{"compound": "CaSn2As2", "space_group": "R-3m", "system": "(0001) surface", "method": "DFT (r2SCAN)", "surface energy [J/m²]": 0.2}
{"compound": "GdMnNi2Cu2(103) slab", "space_group": "Imm2, #44", "method": "DFT (r2SCAN)", "surface energy [J/m²]": 1.6}
{"compound": "Bi2GeS4(0001) slab", "space_group": "R-3m, #166", "method": "r2SCAN+rVV10", "surface energy [J/m²]": 0.1}
{"compound": "Li2CuSb(201) slab", "space_group": "P4/nmm, #129", "method": "DFT (r2SCAN)", "surface energy [J/m²]": 0.5}
{"compound": "Rb2SnTe4", "space_group": "Pnma", "system": "(001) surface", "method": "DFT (r2SCAN)", "surface energy [J/m²]": 0.2}
{"compound": "CaMg4SnBi2(001) slab", "space_group": "Amm2, #38", "method": "DFT (r2SCAN)", "remark": "may be polar", "surface energy [J/m²]": 0.3}
{"compound": "La2MgBi(321) slab", "space_group": "Fm-3m, #225", "method": "DFT (r2SCAN)", "remark": "perhaps lowered by a distortion", "surface energy [J/m²]": 0.5}
{"compound": "HfTaNi", "space_group": "P4/mbm", "system": "(110) surface, no spin", "method": "DFT (r2SCAN)", "surface energy [J/m²]": 2.5}
{"compound": "Mg4O(01-18) slab", "space_group": "R-3m, #166", "method": "DFT (r2SCAN)", "surface energy [J/m²]": 0.7}
{"compound": "RbAu(110) slab", "space_group": "Fm-3m, #225", "method": "DFT (r2SCAN)", "surface energy [J/m²]": 0.2}
{"compound": "PbZr4S7(0001) slab", "space_group": "R-3m, #166", "method": "r2SCAN+rVV10", "surface energy [J/m²]": 0.2}
{"compound": "Bi2OSe2(001) slab", "space_group": "P4/nmm, #129", "method": "r2SCAN+rVV10", "surface energy [J/m²]": 0.3}
{"compound": "CuBe2BS4(010) slab", "space_group": "Pmn2_1, #31", "method": "r2SCAN+rVV10", "surface energy [J/m²]": 0.7}
{"compound": "PdPo(10-11) slab", "space_group": "P6_3/mmc, #194", "method": "DFT (r2SCAN)", "surface energy [J/m²]": 0.6}
{"compound": "NOF(001) slab", "space_group": "Pnma, #62", "method": "r2SCAN+rVV10", "surface energy [J/m²]": 0.2}
{"compound": "LiIn2S4(110) slab", "space_group": "Fd-3m, #227", "method": "r2SCAN+rVV10", "surface energy [J/m²]": 0.3}
{"compound": "Mg8Ni3Mn2O13(1-20) slab", "space_group": "P1, #1", "method": "r2SCAN+U", "surface energy [J/m²]": 1.0}
{"compound": "TeO3(02-21) slab", "space_group": "R-3c, #167", "method": "DFT (r2SCAN)", "surface energy [J/m²]": 1.4}
{"compound": "Nb3VO8(102) slab", "space_group": "P-4m2, #115", "method": "DFT (r2SCAN)", "surface energy [J/m²]": 1.0}
{"compound": "Zn3AsI3", "space_group": "Pmm2", "system": "(010) surface", "method": "r2SCAN+rVV10", "surface energy [J/m²]": 0.3}
{"compound": "ScSbTe3(010) slab", "space_group": "Fddd, #70", "method": "DFT (r2SCAN)", "surface energy [J/m²]": 0.2}
{"compound": "CuFe4AlS8(100) slab", "space_group": "F-43m, #216", "method": "DFT (r2SCAN)", "surface energy [J/m²]": 0.3}
{"compound": "Lu2FeCo3(211) slab", "space_group": "P4_332, #212", "method": "DFT (r2SCAN)", "surface energy [J/m²]": 2.0}
{"compound": "ZrNb8(100) slab", "space_group": "I4/mmm, #139", "method": "DFT (r2SCAN)", "surface energy [J/m²]": 2.1}